1. amorphous InGaZnO4 of low density (5.24 g/cm³), O atom (bonded to 2 Ga and 1 Zn at 1.84 to 1.89 Å), defect-free, quenched sample 4: HSE06 on r²SCAN geometries (remark: such values missed their lab check; a learned potential made the glass) C_Q(¹⁷O) 5.21 MHz